Ca$_{4}$Au$_{5}$Si$_{3}$ (Cm, monoclinic) / r²SCAN / ρ × λ (worst axis) 78.9 ×10⁻¹⁶ Ω m²
Sr$_{2}$Ru$_{2}$P$_{2}$N (C2/m, monoclinic) / r²SCAN / Sr-site V$_{zz}$ 2.45 ×10²¹ V/m² / η$_{Q}$(Sr) 0.04 / magnitude of the Sr quadrupole coupling constant 18.1 MHz / highest ν$_{NQR}$(Sr) 3.02 MHz / Ru-site V$_{zz}$ 1.75 ×10²¹ V/m² / η$_{Q}$(Ru) 0.83
CaCd$_{3}$F$_{8}$ (Pm-3m, cubic) / r²SCAN / Ca-site V$_{zz}$ 0.00 ×10²¹ V/m² / Cd-site V$_{zz}$ -0.24 ×10²¹ V/m² / η$_{Q}$(Cd) 0.00 / F-site V$_{zz}$ -2.20 ×10²¹ V/m² / η$_{Q}$(F) 0.00
Rb$_{2}$AmCl$_{6}$ (I4/m, tetragonal) / r2SCAN+rVV10 / formation energy -2.16 eV per atom
La$_{2}$MgPt$_{4}$Zn$_{3}$ (P-4m2, tetragonal) / r²SCAN / La 5d orbital occupancy per atom 2.2 / E$_{F}$-referenced center of mass of the occupied La 5d partial DOS -2.90 eV / La 4f orbital occupancy per atom 0.2 / E$_{F}$-referenced center of mass of the occupied La 4f partial DOS -2.29 eV / Pt 5d orbital occupancy per atom 9.2 / E$_{F}$-referenced center of mass of the occupied Pt 5d partial DOS -3.37 eV
Mg$_{4}$AgGa$_{5}$ (P4/mmm, tetragonal) / r²SCAN (remark: metallic, and in good metals electrons carry most of the heat) / Pugh's ductility index (B/G) 2.60 / longitudinal sound velocity v$_{L}$ 4.23 km/s / v$_{t}$ 2.14 km/s / v$_{m}$ 2.39 km/s / T$_{D}$ 272 K / minimum lattice thermal conductivity κ$_{min}$ 0.69 W/(m·K)
Y$_{4}$Al$_{5}$Si$_{6}$ (Cmc2$_{1}$, orthorhombic) / r²SCAN / avg. Bader vol. (Y) 16.0 Å³ / avg. Bader vol. (Al) 9.5 Å³ / avg. Bader vol. (Si) 30.8 Å³
BaSr$_{4}$Al$_{5}$Sn (P-6m2, hexagonal) / r²SCAN / shear elastic modulus 20.7 GPa / E 52.4 GPa / ν 0.26 / crystal density 3.75 g/cm3 / bulk modulus 36.8 GPa / Ranganathan–Ostoja-Starzewski anisotropy index 0.01